{"formula": "EuCuCoP2", "sg": "I-4m2, No. 119", "xc": "MACE-MPA-0 (machine-learned potential)", "Hill-averaged shear modulus G_H [GPa]": 56.56, "aggregate Young's modulus Y (VRH) [GPa]": 139.5, "elastic stiffness constant C11 [GPa]": 206.5, "elastic stiffness constant C12 [GPa]": 55.51, "elastic stiffness constant C13 [GPa]": 59.88, "elastic stiffness constant C33 [GPa]": 87.56}
{"formula": "Ti3InN", "sg": "Pm-3m, No. 221", "xc": "r²SCAN+D3(BJ)-ATM+SOC", "V/N [Å3/atom]": 14.5}
{"formula": "Sr5CaAg4Zn2", "sg": "C2/m, No. 12", "case": "external pressure of 4 GPa", "xc": "PBEsol", "softest optical mode frequency at q = 0 (negative if unstable) [cm-1]": 31.26}
{"formula": "KRb2ScCl6", "sg": "R-3, No. 148", "xc": "r²SCAN", "E_f [eV/atom]": -2.38}
{"formula": "BaSrBiSbO6", "sg": "Cm", "xc": "LDA", "average electron effective mass [m₀]": 0.41}
{"formula": "Ir2AuZn3", "sg": "P4/mmm, No. 123", "xc": "PBEsol", "softest optical mode frequency at q = 0 (negative if unstable) [cm-1]": 77.82, "basal-plane ρ_e-ph at 300 K [μΩ·cm]": 6.697, "phonon resistivity ρ_ph parallel to c at T = 300 K [μΩ·cm]": 9.650, "electron-phonon coupling constant λ": 0.184, "electronic mean free path ℓ at 300 K [nm]": 19.01}
{"formula": "MgVO2", "sg": "C2/m, No. 12", "xc": "HSE06", "calculated E_g [eV]": 2.85}
{"formula": "TaTiSi2", "sg": "Pmn21, No. 31", "xc": "r²SCAN", "mass per unit volume [g cm⁻³]": 7.959, "average distance from each atom to its closest neighbor [Å]": 2.480, "lattice parameter a [Å]": 3.691, "lattice constant b [Å]": 6.465, "cell length c [Å]": 4.984, "average of the 7 shortest interatomic distances from the Ta site [Å]": 2.650}
{"formula": "Cs4Cu4Te3Se", "sg": "Cm, No. 8", "case": "uniaxial [100] strain of -1.5%", "xc": "r²SCAN+SOC", "calculated direct gap E_g,dir [eV]": 1.727}
{"formula": "Al4CS2O2", "sg": "Cmc21, No. 36", "xc": "r²SCAN+rVV10", "average electron effective mass [m₀]": 0.35}
{"formula": "Ti3Se", "sg": "Cmcm, No. 63", "xc": "r²SCAN", "softest optical mode frequency at q = 0 (negative if unstable) [cm-1]": 102.3}
{"formula": "Na2TlBiI6", "sg": "R3", "xc": "r²SCAN", "lattice parameter a [Å]": 8.097, "cell length c [Å]": 22.37, "mass per unit volume [g cm⁻³]": 4.788, "average distance from each atom to its closest neighbor [Å]": 3.156, "mean nearest-neighbour (NN) distance of iodine for a coordination number of 4 [Å]": 3.268}